Calculated properties

At the RPBE level, a native tantalum interstitial (Taᵢ) in Al₃Ta [I4/mmm] (D0_22 structure) (remark: the same calculation in r2SCAN missed its lab check on diffusion in compounds; its lowest form is Ta on Al's site plus Al interstitial) shows a saddle-point energy relative to the unreconstructed defect, along c of 0.69 eV.